Calculated properties

- BaPb(CO3)2 (Pm, no. 6): r2SCAN+rVV10 D_calc 5.67 g/cm3, energy above the convex hull of competing phases 19 meV per atom, cohesive energy (E_coh) 5.78 eV atom⁻¹
- K4FeTe3O12 (R3m, no. 160): DFT (r2SCAN) volume per atom 13.3 Å3/atom